DFT results

Fe₂Co₅ in C2/m, compare: elements; PBEsol; PBEsol equilibrium volume: 10.80 A^3/atom; PBEsol formation energy: 0.043 eV atom⁻¹; maximum atomic moment m_max at the PBEsol level: 2.65 Bohr magnetons
calcium orthotellurate in R3̄, (011̄2) surface; r2SCAN (remark: on (01−12), next to Ca and O); dissociation barrier of adsorbed H₂ (r2SCAN): 0.22 eV; r2SCAN energy of H₂ fragments coadsorbed on neighboring sites: -0.24 eV; transition-state energy E_TS for dissociative adsorption of H₂ (r²SCAN): -0.02 eV
Cd(C₄H₄N₂)(SCN)₂ in C2/m, (100) surface; r²SCAN+rVV10; ionization potential (semilocal DFT): 6.30 eV; CBM depth below vacuum (semi-local functional): 4.04 eV
Sr₄Zn₃Al in Pmm2, (001) surface; RPBE (remark: relaxed again to a c axis 8% longer than its try's); energy of nitrogen adsorption with the revised Perdew–Burke–Ernzerhof (RPBE) functional: -0.58 eV
Fe4CoAl5 in P4/mmm, (105) surface; r2SCAN; workfunction: 4.59 eV
fergusonite lutetium niobate in C2/c, substitutional lead impurity at the lutetium site (Pb_Lu); the study of a defect (r²SCAN, along one configuration coordinate); defect luminescence FWHM at 300 K: 0.57 eV; defect Huang-Rhys factor S: 10.3
Mg2Ga2Ti2O9 in P-3c1, no spin; HSE06; computed minimum direct band gap: 4.72 eV; crystallographic density D_x: 4.70 g/cc
Ag₂CdSnTe₄ in I4̄2m, (001) surface; r²SCAN+rVV10; surface energy per unit area: 0.30 J/m^2
E-phase TiNiSi, interstitial helium atom (Heᵢ); r2SCAN; He–host binding energy for a single guest atom: -3.74 eV; excess volume of the cell with one added He atom over the pristine cell: 6.0 Å3; ΔM_tot of the cell on adding one He atom: 0.00 Bohr magnetons
RaSc₂O₂ in I4/mmm, (001) surface; r²SCAN+rVV10; surface energy per unit area: 0.61 J/m^2
Cu₂CdGeTe₂Se₂ in C2, interstitial oxygen atom (Oᵢ); the study of a defect (r²SCAN+rVV10, against HSE06's band edges); ΔE_f of the defect at midgap under optimal growth conditions for its formation: 1.77 eV; energy to form the interstitial from its elemental reservoir at a mid-gap Fermi level: -1.06 eV
NbO(AsO4) in P4/n; HSE06; computed minimum direct band gap: 5.07 eV; computed E_g (with SOC): 4.84 eV
In₃BiTe in P3m1; r²SCAN+rVV10; crystallographic density D_x: 6.45 g/cc; energy relative to the most stable decomposition products: 78 meV atom⁻¹; cohesive energy (E_coh): 2.71 eV atom⁻¹; density of states at the Fermi level: 0.15 per eV per atom
EuNiIn5 in P4/mmm, interstitial O; r2SCAN; O–host binding energy for a single guest atom: 2.18 eV; excess volume of the cell with one added O atom over the pristine cell: 14.5 Å3; ΔM_tot of the cell on adding one O atom: 0.00 Bohr magnetons
BaCu₄As₂ in R3̄m, (0001) surface; r2SCAN (remark: perhaps lowered by a distortion); surface energy per unit area: 0.90 J/m^2
MnRh₆Zn₅ in Cmmm, (010) surface; r2SCAN; workfunction: 4.74 eV